Simulation summary

## Cd2S3SeZn2 (space group P3m1, no. 156), +0.5% (0001) biaxial strain
MACE-MPA-0 (machine-learned potential) results
strain energy E_s: 0.359 meV/atom
mean biaxial stress (tension positive): 0.475 GPa

## LaLuO3 (space group Pnma), +2% uniaxial strain along [001]
SCAN results
strain energy E_s: 3.771 meV/atom
uniaxial normal stress (compression negative): 4.189 GPa

## GeSn (space group P3m1, no. 156), [0001] axis strained uniaxially by -1.2%
GFN1-xTB (tight binding) results
strain energy E_s: 1.148 meV/atom
uniaxial normal stress (compression negative): -0.903 GPa

## SSeSn (space group C2/m, no. 12), uniaxial strain ∥ [010]: +1%, transverse dimensions constant
PBE+D3(BJ) results
strain energy E_s: 0.822 meV/atom
uniaxial normal stress (compression negative): 1.077 GPa

## Sb2SSeI2 (space group Pmn21), -2% biaxial strain in the (001) plane
PET-MAD-S 1.6+D3(BJ) (machine-learned potential) results
strain energy E_s: 3.184 meV/atom
mean biaxial stress (tension positive): -0.836 GPa

## BrCl2Cs3IK (space group P4/mmm, no. 123), [001]–[100] shear strain: +1.5%
PBEsol results
strain energy E_s: 0.105 meV/atom
shearing stress (τ): 0.051 GPa

## Ru2FeNi (space group C2/m), -2.4% biaxial strain in the (001) plane
MACE-MPA-0 (machine-learned potential) results
strain energy E_s: 16.67 meV/atom
mean biaxial stress (tension positive): -9.123 GPa

## Ni3PdSi4 (space group Pm, no. 6), [010] axis strained uniaxially by -2.4%
MACE-MPA-0 (machine-learned potential) results
strain energy E_s: 1.557 meV/atom
uniaxial normal stress (compression negative): -1.633 GPa

## N8PbSi5 (space group R-3m, no. 166), +1.5% (0001) biaxial strain
PBE results
remark: doubtful
strain energy E_s: 7.321 meV/atom

## Ta2AsP (space group Imm2), -2% biaxial strain in the (001) plane
MACE-MPA-0 (machine-learned potential) results
strain energy E_s: 16.52 meV/atom
mean biaxial stress (tension positive): -8.120 GPa

## Ba2O6PbZr (space group I4/m, no. 87), (001) biaxial strain, ε_∥ = +1.6%, ε_⊥ = 0
r2SCAN results
strain energy E_s: 7.148 meV/atom
mean biaxial stress (tension positive): 4.875 GPa

## Sb2S3 (space group R-3m), +2.4% biaxial strain in the (0001) plane, other dimensions held
PET-OMat-S+D3(BJ) (machine-learned potential) results
strain energy E_s: 8.744 meV/atom
mean biaxial stress (tension positive): 2.366 GPa